Calculated properties

Calculations on cubic perovskite CsCaF3 in Pm-3m (+3.38% shear strain between [110] and [001]) with PBE0@PBE yield a theoretical E_g^dir of 10.12 eV.
Calculations on orthorhombic barium metatitanate with HSE yield a theoretical E_g^dir of 4.328 eV. Measurements on BaTiO3 (P4mm) find a smallest direct gap of 3.05 eV (298 K, optical absorption).